First-principles data

With r²SCAN, we obtain for NbN (space group Fm$\bar{3}$m) (sheared along [1$\bar{1}$0] on (110), cell otherwise free to relax) (remark: in r2SCAN the structure is unstable, or nearly so, even before it's strained) a minimum Nb–N distance at maximum stress among atoms that are neighbors in the unstrained crystal of 2.1 angstrom and a d$_{max}$(Nb–N) at peak stress over pairs that are neighbors at zero strain of 2.47 angstrom.
With RPBE//rev-vdW-DF2, we obtain for the reaction CHCHCH* → C2H2* + CH* on Al/Rh-terminated RhAl(110) (remark: not checked against measurements) a reaction energy with each species adsorbed separately of 0.21 eV.
With LAK on r2SCAN geometries, we obtain for an O atom (bonded to 2 In and 1 Ga; 3.71 Å from the defect) at an O vacancy (charge 0; the missing O was bonded to 3 In; nearest metals In at 1.7 Å, In at 1.9 Å, In at 2.6 Å, Ga at 3.4 Å and Ga at 3.5 Å) in amorphous In-Ga mixed oxide with a molar In-to-Ga ratio of 1:1 (remark: such values missed their lab check; a learned potential made the glass) a ¹⁷O quadrupole coupling C_Q (eQV_zz/h) of 3.36 MHz.
Calculations on the NH$_2$* ⟶ NH* + H* dissociation on the mixed Ru/Si-terminated (110) facet of RuSi (CsCl type) with harmonic transition-state theory on rev-vdW-DF2 (remark: this method missed its lab check on barriers) yield a log10 k$_{fwd}$ (s⁻¹) at 200 °C of 4.1, a log10 k$_{fwd}$ (s⁻¹) at 300 °C of 5.6, a log10 k$_{fwd}$ (s⁻¹) at 400 °C of 6.8 and a log10(k$_{rev}$/s⁻¹) at 300 °C, per site at unit coverages of 4.1.
Calculations on the P interstitial in zinc blende Ge$_{0.5}$Si$_{0.5}$ (ordered model, q = +1) with HSE06 (partly with r2SCAN force constants) + T-matrix (remark: not checked against measurements; from a small supercell, whose images affect the defect strongly; the real, disordered material conducts heat much less well; rough, as an atom is too loosely held to be harmonic) yield a phonon-scattering resonance frequency f$_{res}$ of 0.68 THz.
Calculations on wurtzite-type AlN with indium substituted on 25% of the cation sites (fully relaxed, one Al$_{36}$In$_{12}$N$_{48}$ SQS, uniform switching through the layered hexagonal (P6_3/mmc) structure) with PBEsol (remark: not checked against measurements) yield a ferroelectric switching energy barrier of 300.3 meV per formula unit, an energy difference between the reversed and initial states at fixed dopant positions of 1.0 meV per formula unit and a ferroelectric polarization P$_s$ along c, half of the total reversal 2P_s of 127.4 μC/cm2.
With PBEsol, we obtain for wz-GaN with Ti and compensating vacancies on 18.8% and 6.25% of the cation lattice sites, respectively (relaxed lattice parameters and positions (zero stress), one Ga$_{36}$Ti$_9$N$_{48}$ SQS, no configurational averaging) (remark: not checked against measurements) a cell length a of 3.214 angstrom and a lattice constant c of 5.153 angstrom.
With r2SCAN on r2SCAN+rVV10 geometries, we obtain for a surface Si atom (bonded to 3 Si, and to Al of the adsorbate; 0.2 Å below the adsorbate-free surface's top heavy atom) beside intact adsorbed AlMe2(OiPr) on adsorbate-free Si(100) with buckled Si-Si dimers in a p(2×2) arrangement (surface coverage 0.85 nm⁻²) (remark: at best metastable, as a reacted form is lower) a net Bader charge of the silicon atom in the ground state of -0.28 e and a QTAIM charge of Si in the presence of the core hole, including the hole's charge of -1.46 e.
With transition-state theory on optB88-vdW//r2SCAN+rVV10, we obtain for the reaction Mo(CO)6 → MoC6O6(NH2)* (in which the surface's Si-N bond parts, with what it took from the surface in brackets) at a full inhibitor layer of benzotriazole (bound by benzotriazole + NH2* → C6H4N3* + NH3; 3.4 per nm²), less one molecule per cell, on amorphous Si3N4 with 4.3 NH2 and 4.3 NH per nm² (1.16 nm² cell, gas at 10 Pa) (remark: not checked against measurements; from a constrained structure, not a true saddle; its edge-sharing tetrahedra may be unusually reactive; one patch of a glass that a learned potential made; the slab has a lower form; with estimated vibrations) a common logarithm of the forward reaction rate coefficient (per second, from the adsorbed state) at 250 °C of -23.3.
Calculations on Cu/Ir(111) (single adatom, B step, triangular microfacet) with transition-state theory on PBEsol with r2SCAN+rVV10's prefactor (remark: the same calculation in r2SCAN+rVV10 missed its lab check on barriers; only a scale, as the barrier is under 3 kT) yield a terrace hopping rate per path at 400 °C of 1.2e+11 s⁻¹.
With r²SCAN, we obtain for Pca2₁ ZrO$_2$ with Ga on 3.12% and Nb on 3.12% of the cation sites (σ = 0, Zr$_{30}$GaNbO$_{64}$ SQS (one configuration), monodomain, direction 1 = longest axis, direction 3 = +P defined from the fluorite structure) (remark: not checked against measurements) a second-order elastic constant C44 of 81 GPa, a second-order elastic constant C55 of 76 GPa and a second-order elastic constant C66 of 112 GPa.
Calculations on an isolated As⁰–Au⁰ atom pair (lowest-energy electronic solution found, vs. two non-interacting atoms) with scalar-relativistic r2SCAN (remark: not checked against measurements) yield an interatomic potential energy U(r) at r = 0.35 Å of 8958.3 eV, an interatomic potential energy U(r) at r = 0.4 Å of 6155.5 eV, an interatomic potential energy U(r) at r = 0.45 Å of 4347.5 eV, an interatomic potential energy U(r) at r = 0.5 Å of 3105.1 eV, an interatomic potential energy U(r) at r = 0.6 Å of 1629.4 eV and an interatomic potential energy U(r) at r = 0.7 Å of 918.6 eV.
With scalar-relativistic Hartree-Fock, we obtain for an isolated Cl⁰–Ru⁰ atom pair (lowest-energy electronic solution found, vs. two non-interacting atoms) (remark: not checked against measurements) an interatomic potential energy U(r) at r = 2 Å of -1.269 eV.
Calculations on A15 Nb$_3$Al with RPBE//rev-vdW-DF2 (remark: not checked against measurements) yield a ΔG$_f$(200 °C), harmonic approximation of -0.188 eV/atom, a ΔG$_f$(300 °C), harmonic approximation of -0.188 eV/atom and a ΔG$_f$(400 °C), harmonic approximation of -0.188 eV/atom.
Calculations on the reaction CH3N(CH3)CH2CHN(CH2)CH2* → CH2CHN(CH2)CH2* + N(CH3)2* on Si-terminated NiSi2(111) with harmonic transition-state theory on rev-vdW-DF2 (remark: this method missed its lab check on barriers) yield a log10 k$_{fwd}$ (s⁻¹) at 200 °C of 2.9, a log10 k$_{fwd}$ (s⁻¹) at 300 °C of 4.6, a log10 k$_{fwd}$ (s⁻¹) at 400 °C of 5.8 and a log10(k$_{rev}$/s⁻¹) at 300 °C, per site at unit coverages of -3.6.
Calculations on KRh2P2 (space group I4/mmm) (r2SCAN structure) with r²SCAN yield an average Fermi velocity of 6.09 ×10⁵ m/s.
With r2SCAN+rVV10//rev-vdW-DF2, we obtain for the reaction Al(C2H5)(dmap)* → Al(dmap)* + C2H5* on Al-terminated θ-CuAl2(001) (dmap: 1-dimethylamino-2-propoxide) (remark: the same calculation in rev-vdW-DF2 missed its lab check) a forward activation barrier from the adsorbed reactant of 0.48 eV.
With r2SCAN+rVV10, we obtain for the reaction Mo(CO)6 → Mo(CO)5* + CO* at a full inhibitor layer of pivalic acid (bound by tBuCOOH → C5H9O* + O* + ½ H2; 2.6 per nm²), less one molecule per cell, on clean molybdenum (110) surface (1.54 nm² surface unit cell) (remark: not checked against measurements) an E$_{TS}$ relative to the separated reactants of -3.10 eV, a transition-state destabilization by the inhibitor (positive if raised), inhibited minus uninhibited surface at their respective best sites of 2.21 eV and a ΔE$_{rxn}$ (separated reactants → adsorbed products) of -4.02 eV.
With a mean-field microkinetic model on rev-vdW-DF2 (worse than guessing on published processes), we obtain for thermal ALD of Ni2Si on Ni-terminated δ-Ni2Si(100) (axes b < a < c) from NiCp2, then SiH3Cl (doses: 10 Pa for 2 s then 100 Pa for 10 s, with 5 s purges) (remark: this model missed its lab check; the model has no sink for the precursor's carbon, so any that stays limits growth; saturation is unsure, as dense layers rebuild the surface; no growth of Ni2Si, with solid C favoured; that may be false, as this functional puts deposition too far uphill; not yet steady) a net Ni loading per cycle at T = 200 °C of 0.010 atoms/nm² and a net Si loading per cycle at T = 200 °C of 0.043 atoms/nm².
With ωB97M-V without VV10//ωB97X-D3(BJ), we obtain for gaseous ZrOBr2 (name: dibromooxozirconium) (remark: not checked against measurements) an orientationally averaged static electronic polarizability of 12.4 Å³.
With harmonic transition-state theory on optB88-vdW//rev-vdW-DF2, we obtain for the reaction chain-C6* → 2 CCC* on Al/Sc-terminated Al3Sc(111) (chain-C6: a chain of bare carbon atoms) (remark: the same calculation in rev-vdW-DF2 missed its lab check on barriers) a log10 k$_{fwd}$ (s⁻¹) at 200 °C of -1.0, a log10 k$_{fwd}$ (s⁻¹) at 300 °C of 1.4, a log10 k$_{fwd}$ (s⁻¹) at 400 °C of 3.2 and a log10(k$_{rev}$/s⁻¹) at 300 °C, per site at unit coverages of -0.9.
With r²SCAN, we obtain for an added oxygen atom in amorphous Ta$_{50}$N$_{32}$O$_{18}$ (1 cell, minimum-energy site, neighbor distances d(Ta) = 1.95, 2.05, 2.19, 2.44 Å, excl. ZPE) (remark: not checked against measurements; a learned potential made the glass) a solution energy E$_s$ per dissolved atom at the energetically preferred site, from O$_2$ gas (spin S = 1) of -4.02 eV.
With PBEsol, we obtain for t-Hf$_{0.5}$Zr$_{0.5}$O$_2$:Mg (P42/nmc) with 3.12% Mg on the cation sublattice and 1.56% charge-compensating V_O on the O sublattice (Zr$_{16}$Hf$_{15}$MgO$_{63}$ SQS supercell, one configuration, matched to the polar phase's (111) plane at -3% biaxial strain, own lowest-energy orientation) (remark: the same calculation in r2SCAN+rVV10 missed its lab check; the tetragonal cell is distorted, and is tetragonal only on average) a mean static relative permittivity at constant strain of 23.1, an out-of-plane static dielectric constant (constant strain, fourfold axis ~55° from the surface normal) of 20.3, a smallest principal static relative permittivity, strain-clamped of 17.4, an ε$_2$^S (static, ε$_1$^S ≤ ε$_2$^S ≤ ε$_3$^S, principal values) of 23.2 and a largest principal static dielectric constant at fixed strain of 28.6.
Calculations on N$_2$H$_4$(a) → 2 NH$_2$(a) over Rh(211) with harmonic transition-state theory on RPBE//rev-vdW-DF2 yield a log10 k$_{fwd}$ (s⁻¹) at 200 °C of 11.5, a log10 k$_{fwd}$ (s⁻¹) at 300 °C of 11.9, a log10 k$_{fwd}$ (s⁻¹) at 400 °C of 12.2, a log10(k$_{rev}$/s⁻¹) at 300 °C, per site at unit coverages of -7.6 and a log10 of the reaction probability per gas-surface collision at 300 °C of 0.0.
With HSE06, we obtain for C14 Laves phase Li$_2$Ca (space group P6$_3$/mmc) (geometry optimized at the r²SCAN level) an average Fermi velocity of 8.09 ×10⁵ m/s.
Calculations on an O atom (in C8H21HfN2O2; bonded to C and Hf) of the adsorbed product of the step O-Hf(NEtMe)3* + glycol → O-Hf(NEtMe)2(OCH2CH2OH)* + HNEtMe (earlier: Hf(NEtMe)4 binds at O-H and loses NEtMe as HNEtMe) on low-cristobalite SiO$_2$ (101) facet terminated by single silanols at 4.9/nm² (surface coverage 0.61 nm⁻²) with r2SCAN on r2SCAN+rVV10 geometries (remark: the product may have lower forms) yield a net Bader charge of the oxygen atom in the ground state of -1.24 e, a QTAIM charge of O in the presence of the core hole, including the hole's charge of -0.71 e and a number of electrons gained by the adsorbate on core-hole formation from Bader analysis, which overestimates the charge transfer of 0.14.
With CCSD(T)//PBE0-D3(BJ), we obtain for the gas-phase reaction SbMe2(iBu) → SbMe2 + iBu a bond dissociation enthalpy (BDE) at 298 K of 242.5 kJ/mol.
Calculations on substitutional Bi on the Si sublattice at an anti-phase boundary on (110) in SiC (space group F$\bar{4}$3m) (after a lateral shift from the ideal structure, charge state +1) with HSE06 on r2SCAN geometries (remark: not checked against measurements; the reference site may not be converged) yield a segregation energy at the site closest to the fault plane (negative = bound) of -0.749 eV.
Calculations on the gas-phase dissociative ionization e⁻ + CH3CHFCH3 → CH3CHFCH2 + H⁺ + 2 e⁻ (parent molecule: 2-fluoropropane) with PBE0-D3(BJ)//ωB97X-D3(BJ) yield a thermodynamic threshold (T = 0 K) of 17.86 eV.
With r2SCAN+rVV10, we obtain for a substrate-free ZrO$_2$ film 5 cation layers thick, cut parallel to the (111) plane of the non-polar Pbcn crystal (planes indexed using lattice constants 5.0, 5.6, 5.2 Å, surface oxygen replaced by NH, 2 on each face of the 48 Å² cell) (remark: not checked against measurements; the Pbcn crystal isn't quite a minimum; it may have no barrier to the lower form; only metastable) an average bond length of 3-fold coordinated surface O of 2.17 angstrom and a ⟨q$_{Bader}$⟩ of surface O_3c of -1.34 e.
With r²SCAN, we obtain for an O atom (bonded to 2 Ga and 1 Zn; 3.14 Å from the defect) at an O vacancy holding one H (charge +1; as H on metal; the missing O was bonded to 1 In and 2 Ga; nearest metals Ga at 2.0 Å, In at 2.0 Å, Ga at 2.4 Å, Ga at 3.5 Å and Zn at 3.5 Å) in amorphous mixed oxide of indium, gallium and zinc in the atomic proportions 2:3:1 (remark: not checked against measurements; a learned potential made the glass; without the cell's charged background, about 0.2 eV higher per unit of positive charge; with the core hole its sign may differ) an initial-state chemical shift of the O 1s binding energy from its mean in the defect-free film of -0.29 eV and an initial-state ΔBE(O 1s) vs. the same atom without the defect of 0.07 eV.
With LAK on r2SCAN geometries, we obtain for a Ga atom (bonded to 5 O at 1.87 to 2.17 Å) in non-crystalline Ga$_2$O$_3$ (quenched structure 4, no defects) (remark: such values missed their lab check; a learned potential made the glass) a ⁷¹Ga quadrupole coupling constant (C_Q) of -20.0 MHz.